When Al on Si's site next to Al on Si's site in β-Si3N4 (P63/m) (in its lowest form at each charge) is calculated with r2SCAN meta-GGA (remark: not checked against measurements), the relaxation volume in charge state 0 is 7.1 Å³, the formation energy sensitivity to equibiaxial tensile strain in the (001) plane for the defect with charge 0, ∂E_form/∂ε is -316 meV/%, the lowest slope of formation energy vs. tensile strain among defect orientations, uniaxial stress along [100], charge 0 is -116 meV/% and the rate of change of the formation energy with uniaxial-stress tensile strain along [100], q = 0, highest value over orientations is -75 meV/%.
When a substitutional Mg impurity at the Si site paired with an O interstitial (Mg_{Si}–O_{i}) in 4H-carborundum (energetically preferred configuration in each charge state) is calculated with DD-r²SCAN (remark: not checked against measurements), the relaxation volume in charge state 0 is 15.8 Å³, the formation energy sensitivity to equibiaxial tensile strain in the (001) plane for the defect with charge 0, ∂E_form/∂ε is -342 meV/%, the lowest slope of formation energy vs. tensile strain among defect orientations, uniaxial stress along [100], charge 0 is -142 meV/% and the rate of change of the formation energy with uniaxial-stress tensile strain along [100], q = 0, highest value over orientations is -124 meV/%.
We ran HSE06 hybrid DFT on C on O's site next to Fe on Ga's site in beta-Ga2O3 (C2/m) (in its lowest form at each charge) (remark: the pair may not be bound; not checked against measurements) and found that its relaxation volume in charge state 0 is 6.9 Å³.
When a substitutional Hf impurity at the Al site paired with a substitutional Sr impurity at the La site (Hf_{Al}–Sr_{La}) in rhombohedral perovskite lanthanum aluminium oxide (energetically preferred configuration in each charge state) is calculated with DD-r²SCAN (remark: rough, as the host's stress is far from linear; not checked against measurements), the Ω_rel for q = +1 with EF at the valence-band maximum is 16.6 Å³ and the relaxation volume for q = +1, EF at the CBM is 15.2 Å³.
We ran r2SCAN meta-GGA on a substitutional Al impurity at the Zr site paired with a substitutional C impurity at the O site (Al_{Zr}–C_{O}) in monoclinic zirconium(IV) oxide (P2_1/c) (energetically preferred configuration in each charge state) (remark: not checked against measurements) and found that its Ω_rel for q = +3 with EF at the valence-band maximum is 1.9 Å³, its relaxation volume for q = +3, EF at the CBM is 2.2 Å³, its ∂E^f/∂ε_biax, (001) plane, tensile ε > 0, q = +3, EF = VBM is -64 meV/% and its rate of change of formation energy with axial tensile strain, stress applied along [100] only, charge +3, electron chemical potential at the valence band maximum is 14 meV/%.
When a substitutional Sn impurity at the Si site paired with a substitutional Zr impurity at the Si site (Sn_{Si}–Zr_{Si}) in low quartz (silicon(IV) oxide) (energetically preferred configuration in each charge state) is calculated with HSE06 hybrid DFT (remark: the pair may not be bound; not checked against measurements), the relaxation volume in charge state 0 is 35.8 Å³, the formation energy sensitivity to equibiaxial tensile strain in the (001) plane for the defect with charge 0, ∂E_form/∂ε is -141 meV/%, the lowest slope of formation energy vs. tensile strain among defect orientations, uniaxial stress along [100], charge 0 is -97 meV/% and the rate of change of the formation energy with uniaxial-stress tensile strain along [100], q = 0, highest value over orientations is -34 meV/%.
We ran r2SCAN meta-GGA on a N interstitial paired with an Al-site vacancy (N_{i}–V_{Al}) in Al3Zr (zirconium trialuminide) (I4/mmm) (Al vacancy at Wyckoff 4c, D0_23 structure) and found that its ΔV_rel, 200-site supercell is 2.1 Å³, its minimum interatomic distance between the defect atom and Al is 1.93 Å, its distance from the N defect atom to the center of the vacant site is 2.10 Å and its Q_Bader(N), defect atom is -2.46 e.
When a substitutional Bi dopant paired with a N interstitial (Bi_{Si}–N_{i}) in diamond cubic elemental silicon (energetically preferred configuration in each charge state) is calculated with r2SCAN meta-GGA, the relaxation volume in charge state 0 is 23.2 Å³, the lower bound over defect orientations of the formation energy change per unit tensile biaxial strain in the (001) plane, defect charge 0 is -208 meV/%, the maximum dE_f/dε over defect orientations for biaxial tensile strain in the (001) plane, charge state 0 is -118 meV/%, the lowest slope of formation energy vs. tensile strain among defect orientations, uniaxial stress along [110], charge 0 is -140 meV/% and the rate of change of the formation energy with uniaxial-stress tensile strain along [110], q = 0, highest value over orientations is -27 meV/%.
When a substitutional La impurity at the Hf site paired with a substitutional W impurity at the Hf site (La_{Hf}–W_{Hf}) in monoclinic hafnium(IV) oxide (P2_1/c) (energetically preferred configuration in each charge state) is calculated with r2SCAN meta-GGA (remark: not checked against measurements), the Ω_rel for q = +1 with EF at the valence-band maximum is 8.4 Å³, the relaxation volume for q = +1, EF at the CBM is 9.3 Å³, the ∂E^f/∂ε_biax, (001) plane, tensile ε > 0, q = +1, EF = VBM is -150 meV/% and the rate of change of formation energy with axial tensile strain, stress applied along [100] only, charge +1, electron chemical potential at the valence band maximum is -28 meV/%.
We ran r2SCAN meta-GGA on Ta on Ga's site in zinc-blende GaP (F-43m) (in its lowest form at each charge) (remark: not checked against measurements) and found that its relaxation volume in charge state 0 is 7.1 Å³, its formation energy sensitivity to equibiaxial tensile strain in the (001) plane for the defect with charge 0, ∂E_form/∂ε is -45 meV/% and its dE_f/dε (uniaxial stress ∥ [110], tensile ε > 0, q = 0) is -22 meV/%.
We ran HSE06 hybrid DFT on a substitutional Be impurity at the Mg site paired with a Mg-site vacancy (Be_{Mg}–V_{Mg}) in B1 magnesium monoxide (in the lowest-energy configuration along its migration path) (remark: a rival form or path lies close; not checked against measurements) and found that its Ω_rel for q = -2 with EF at the valence-band maximum is 2.2 Å³ and its relaxation volume for q = -2, EF at the CBM is -18.4 Å³.
We ran r2SCAN meta-GGA on a substitutional La impurity at the Zr site paired with a substitutional Ta impurity at the Hf site (La_{Zr}–Ta_{Hf}) in HfZrO4 (hafnium zirconate) (Pc) (ordered phase of the alloy, minimum-energy defect configuration at each q) (remark: not checked against measurements) and found that its Ω_rel for q = -1 with EF at the valence-band maximum is 12.2 Å³ and its relaxation volume for q = -1, EF at the CBM is 10.2 Å³.
We ran HSE06 hybrid DFT on a substitutional Li impurity at the Al site paired with a substitutional S impurity at the N site (Li_{Al}–S_{N}) in w-aluminium nitride (energetically preferred configuration in each charge state) (remark: not checked against measurements) and found that its Ω_rel for q = +1 with EF at the valence-band maximum is 13.2 Å³, its relaxation volume for q = +1, EF at the CBM is 20.2 Å³, its ∂E^f/∂ε_biax, (001) plane, tensile ε > 0, q = +1, EF = VBM is -225 meV/%, its strain derivative of the defect formation energy for uniaxial stress along [100] (tensile strain positive), charge state +1, EF at the VBM, minimum over defect orientations is -85 meV/% and its formation energy change per unit tensile strain under [100] uniaxial stress, highest value over orientations, q = +1, EF at the valence band maximum is -70 meV/%.
When a substitutional Fe impurity at the Ga site (Fe_{Ga}) in zinc-blende gallium monoarsenide (F-43m) (energetically preferred configuration in each charge state) is calculated with DD-r²SCAN, the Ω_rel for q = -1 with EF at the valence-band maximum is 0.0 Å³, the relaxation volume for q = -1, EF at the CBM is -18.1 Å³, the ∂E^f/∂ε_biax, (001) plane, tensile ε > 0, q = -1, EF = VBM is 0 meV/% and the rate of change of formation energy with axial tensile strain, stress applied along [110] only, charge -1, electron chemical potential at the valence band maximum is 0 meV/%.
When a substitutional As impurity at the Ge site paired with a substitutional As impurity at the Ge site (As_{Ge}–As_{Ge}) in rutile germanium(IV) oxide (P4_2/mnm) (energetically preferred configuration in each charge state) is calculated with HSE06 hybrid DFT (remark: the pair may not be bound; not checked against measurements), the Ω_rel for q = +2 with EF at the valence-band maximum is -0.7 Å³, the relaxation volume for q = +2, EF at the CBM is 16.2 Å³, the ∂E^f/∂ε_biax, (001) plane, tensile ε > 0, q = +2, EF = VBM is -18 meV/% and the rate of change of formation energy with axial tensile strain, stress applied along [100] only, charge +2, electron chemical potential at the valence band maximum is -5 meV/%.
We ran HSE06 hybrid DFT on a substitutional Ge impurity at the Ga site paired with a substitutional Mn impurity at the Ga site (Ge_{Ga}–Mn_{Ga}) in wurtzite gallium mononitride (P6_3mc) (energetically preferred configuration in each charge state) (remark: not checked against measurements) and found that its relaxation volume in charge state 0 is 2.9 Å³, its formation energy sensitivity to equibiaxial tensile strain in the (001) plane for the defect with charge 0, ∂E_form/∂ε is -62 meV/%, its lowest slope of formation energy vs. tensile strain among defect orientations, uniaxial stress along [100], charge 0 is -29 meV/% and its rate of change of the formation energy with uniaxial-stress tensile strain along [100], q = 0, highest value over orientations is -17 meV/%.
We ran DD-r²SCAN on In on Ge's site next to interstitial Li in diamond-cubic Ge (Fd-3m) (in its lowest form at each charge) and found that its relaxation volume in charge state 0 is 17.8 Å³, its formation energy sensitivity to equibiaxial tensile strain in the (001) plane for the defect with charge 0, ∂E_form/∂ε is -107 meV/%, its lowest slope of formation energy vs. tensile strain among defect orientations, uniaxial stress along [110], charge 0 is -59 meV/% and its rate of change of the formation energy with uniaxial-stress tensile strain along [110], q = 0, highest value over orientations is -46 meV/%.
When a substitutional B impurity at the Be site paired with a substitutional B impurity at the Be site (B_{Be}–B_{Be}) in bromellite (beryllium monoxide) (energetically preferred configuration in each charge state) is calculated with r2SCAN meta-GGA (remark: not checked against measurements), the Ω_rel for q = -1 with EF at the valence-band maximum is 8.3 Å³, the relaxation volume for q = -1, EF at the CBM is 0.4 Å³, the ∂E^f/∂ε_biax, (001) plane, tensile ε > 0, q = -1, EF = VBM is -315 meV/%, the strain derivative of the defect formation energy for uniaxial stress along [100] (tensile strain positive), charge state -1, EF at the VBM, minimum over defect orientations is -165 meV/% and the formation energy change per unit tensile strain under [100] uniaxial stress, highest value over orientations, q = -1, EF at the valence band maximum is -38 meV/%.
We ran DFT (PBEsol) on interstitial Ni in cubic Y2O3 (Ia-3) (in the lowest form on its migration path) (remark: not checked against measurements) and found that its relaxation volume in charge state 0 is 10.0 Å³.
When a substitutional N impurity at the O site paired with an O-site vacancy (N_{O}–V_{O}) in hafnon (hafnium(IV) silicate) (energetically preferred configuration in each charge state) is calculated with r2SCAN meta-GGA (remark: not checked against measurements), the Ω_rel for q = +2 with EF at the valence-band maximum is 4.2 Å³ and the relaxation volume for q = +2, EF at the CBM is 12.1 Å³.
We ran r2SCAN meta-GGA on a substitutional vanadium impurity at the Al site in corundum (aluminum(III) oxide) (energetically preferred configuration in each charge state) (remark: not checked against measurements) and found that its Ω_rel for q = -1 with EF at the valence-band maximum is 7.1 Å³ and its relaxation volume for q = -1, EF at the CBM is -0.8 Å³.
When a substitutional Cl impurity at the O site paired with a substitutional Cl impurity at the O site (Cl_{O}–Cl_{O}) in cuprite (red copper oxide) (energetically preferred configuration in each charge state) is calculated with r2SCAN meta-GGA (remark: not checked against measurements), the relaxation volume in charge state 0 is -9.4 Å³, the lower bound over defect orientations of the formation energy change per unit tensile biaxial strain in the (001) plane, defect charge 0 is 10 meV/%, the maximum dE_f/dε over defect orientations for biaxial tensile strain in the (001) plane, charge state 0 is 31 meV/%, the lowest slope of formation energy vs. tensile strain among defect orientations, uniaxial stress along [110], charge 0 is -45 meV/% and the rate of change of the formation energy with uniaxial-stress tensile strain along [110], q = 0, highest value over orientations is 58 meV/%.
We ran r2SCAN meta-GGA on a substitutional S dopant paired with a H interstitial (S_{C}–H_{i}) in C (carbon) (Fd-3m) (energetically preferred configuration in each charge state) and found that its Ω_rel for q = -1 with EF at the valence-band maximum is 11.7 Å³, its relaxation volume for q = -1, EF at the CBM is 10.9 Å³, its biaxial strain coefficient of the defect formation energy ((001) plane, tensile positive), lowest value over all orientations, charge state -1, Fermi energy at the valence-band edge is -726 meV/%, its max. slope of formation energy vs. (001) biaxial tensile strain across orientational variants of the defect, q = -1, EF = VBM is -520 meV/%, its strain derivative of the defect formation energy for uniaxial stress along [110] (tensile strain positive), charge state -1, EF at the VBM, minimum over defect orientations is -599 meV/% and its formation energy change per unit tensile strain under [110] uniaxial stress, highest value over orientations, q = -1, EF at the valence band maximum is -117 meV/%.
When a substitutional C impurity at the P site paired with a P-on-In antisite defect (C_{P}–P_{In}) in zinc-blende indium monophosphide (F-43m) (energetically preferred configuration in each charge state) is calculated with DD-r²SCAN, the Ω_rel for q = +1 with EF at the valence-band maximum is -41.2 Å³, the relaxation volume for q = +1, EF at the CBM is -27.2 Å³, the ∂E^f/∂ε_biax, (001) plane, tensile ε > 0, q = +1, EF = VBM is 166 meV/%, the strain derivative of the defect formation energy for uniaxial stress along [110] (tensile strain positive), charge state +1, EF at the VBM, minimum over defect orientations is 73 meV/% and the formation energy change per unit tensile strain under [110] uniaxial stress, highest value over orientations, q = +1, EF at the valence band maximum is 92 meV/%.
We ran HSE06 hybrid DFT on a Ga interstitial (Ga_{i}) in zircon (ZrSiO4) (in the lowest-energy configuration along its migration path) (remark: not checked against measurements) and found that its Ω_rel for q = +3 with EF at the valence-band maximum is 11.4 Å³ and its relaxation volume for q = +3, EF at the CBM is 24.7 Å³.
When a substitutional Ag impurity at the Zn site paired with a Zn-site vacancy (Ag_{Zn}–V_{Zn}) in zinc-blende ZnS (energetically preferred configuration in each charge state) is calculated with HSEsol (remark: not checked against measurements), the Ω_rel for q = -1 with EF at the valence-band maximum is 1.4 Å³, the relaxation volume for q = -1, EF at the CBM is -7.9 Å³, the biaxial strain coefficient of the defect formation energy ((001) plane, tensile positive), lowest value over all orientations, charge state -1, Fermi energy at the valence-band edge is -39 meV/%, the max. slope of formation energy vs. (001) biaxial tensile strain across orientational variants of the defect, q = -1, EF = VBM is 62 meV/%, the strain derivative of the defect formation energy for uniaxial stress along [110] (tensile strain positive), charge state -1, EF at the VBM, minimum over defect orientations is -33 meV/% and the formation energy change per unit tensile strain under [110] uniaxial stress, highest value over orientations, q = -1, EF at the valence band maximum is 72 meV/%.
When a substitutional Si impurity at the B site paired with a B-site vacancy (Si_{B}–V_{B}) in cubic boron monoarsenide (F-43m) (energetically preferred configuration in each charge state) is calculated with r2SCAN meta-GGA (remark: the spin is unsure; not checked against measurements), the relaxation volume in charge state 0 is 11.6 Å³, the lower bound over defect orientations of the formation energy change per unit tensile biaxial strain in the (001) plane, defect charge 0 is -196 meV/%, the maximum dE_f/dε over defect orientations for biaxial tensile strain in the (001) plane, charge state 0 is -77 meV/%, the lowest slope of formation energy vs. tensile strain among defect orientations, uniaxial stress along [110], charge 0 is -110 meV/% and the rate of change of the formation energy with uniaxial-stress tensile strain along [110], q = 0, highest value over orientations is -33 meV/%.
When Zr on Sc's site next to a vacancy of O in cubic Sc2O3 (Ia-3) (in its lowest form at each charge) is calculated with r2SCAN meta-GGA (remark: not checked against measurements), the Ω_rel for q = -1 with EF at the valence-band maximum is 4.1 Å³, the relaxation volume for q = -1, EF at the CBM is 2.8 Å³, the biaxial strain coefficient of the defect formation energy ((001) plane, tensile positive), lowest value over all orientations, charge state -1, Fermi energy at the valence-band edge is -73 meV/%, the max. slope of formation energy vs. (001) biaxial tensile strain across orientational variants of the defect, q = -1, EF = VBM is -15 meV/%, the strain derivative of the defect formation energy for uniaxial stress along [110] (tensile strain positive), charge state -1, EF at the VBM, minimum over defect orientations is -41 meV/% and the formation energy change per unit tensile strain under [110] uniaxial stress, highest value over orientations, q = -1, EF at the valence band maximum is -5 meV/%.
When a fluorine divacancy (V_{F}–V_{F}) in CaF2 (calcium difluoride) (Fm-3m) (energetically preferred configuration in each charge state) is calculated with DD-r²SCAN (remark: not checked against measurements), the Ω_rel for q = -1 with EF at the valence-band maximum is 9.3 Å³ and the relaxation volume for q = -1, EF at the CBM is -2.1 Å³.
When a substitutional Hf impurity at the In site paired with a substitutional N impurity at the O site (Hf_{In}–N_{O}) in bixbyite diindium trioxide (Ia-3) (energetically preferred configuration in each charge state) is calculated with DD-r²SCAN (remark: not checked against measurements), the relaxation volume in charge state 0 is 0.8 Å³, the lower bound over defect orientations of the formation energy change per unit tensile biaxial strain in the (001) plane, defect charge 0 is -18 meV/%, the maximum dE_f/dε over defect orientations for biaxial tensile strain in the (001) plane, charge state 0 is -3 meV/%, the lowest slope of formation energy vs. tensile strain among defect orientations, uniaxial stress along [110], charge 0 is -14 meV/% and the rate of change of the formation energy with uniaxial-stress tensile strain along [110], q = 0, highest value over orientations is 5 meV/%.
We ran DFT (PBEsol) on interstitial In in zinc-blende AlAs (F-43m) (in the lowest form on its migration path) (remark: a rival form or path lies close; not checked against measurements) and found that its Ω_rel for q = +1 with EF at the valence-band maximum is 23.8 Å³ and its relaxation volume for q = +1, EF at the CBM is 20.1 Å³.
We ran DD-r²SCAN on a substitutional B impurity at the Si site paired with an O-on-N antisite defect (B_{Si}–O_{N}) in sinoite (disilicon dinitride oxide) (energetically preferred configuration in each charge state) (remark: not checked against measurements) and found that its Ω_rel for q = +1 with EF at the valence-band maximum is -7.9 Å³ and its relaxation volume for q = +1, EF at the CBM is 2.2 Å³.